DFT results

When Mg3In2Si3O12 (P21/c) is calculated with r²SCAN, the shear modulus G is 66 GPa and the tensile modulus is 166 GPa.
When Hf2MgS6Yb (C2/m, monoclinic) is calculated with r²SCAN, the shear modulus G is 35 GPa and the tensile modulus is 86 GPa.
We ran PBEsol on Mo7N12Ti (Cm, monoclinic) and found that its shear modulus G is 146 GPa and its tensile modulus is 363 GPa.
We ran r²SCAN on MgN2W (P-6m2, hexagonal) and found that its shear modulus G is 209 GPa and its tensile modulus is 500 GPa.